First-principles data

Crystal & Symmetry & System & Functional & Remark & Result \\
\hline
AcIn3 & Pm-3m & - & GGA-PBEsol & - & E_f -0.42 eV per atom \\
MgAl₃Si₄ & Im-3m, #229 & - & r2SCAN, from the optical spectrum & - & intraband plasma frequency 12.45 eV \\
Mn₃Fe₃GaSiB & P-6, #174 & - & r²SCAN & - & volume per atom 11.6 Å^3/atom \\
CsBaAsSe₄ & Pnma, #62 & - & HSE & - & calculated direct band gap 1.89 eV \\
ordered In₀.₂₅Al₀.₇₅Sb(331) slab & P-43m, #215 & - & r2SCAN+rVV10 & may be polar & surface energy σ 0.83 J/m2 \\
Ca₂AgNi₂(AsO₄)₃ & C2/c, #15 & - & r2SCAN+U & - & shear modulus 47 GPa; Young modulus 124 GPa \\
DyMg₂Rh₃ & P4/mmm, #123 & - & r²SCAN & - & bulk resistivity at room temperature 5.3 uOhm cm \\
AgB₃O₅ & Pna2₁, #33 & - & r²SCAN & - & calculated energy gap 3.35 eV \\
ScBe2 & P6/mmm & (10-11) surface & r²SCAN & - & WF 3.39 eV \\
FeGa₂N₃ & Pmn2₁, #31 & - & r²SCAN & - & shear modulus 92 GPa; Young modulus 237 GPa \\
Nb6Bi2O & P-4m2 & - & r2SCAN+rVV10 & - & E_f -0.40 eV per atom \\
Ti2CuAl5 & P4/mmm & - & GGA-PBEsol & - & shear modulus 86 GPa; Young modulus 209 GPa \\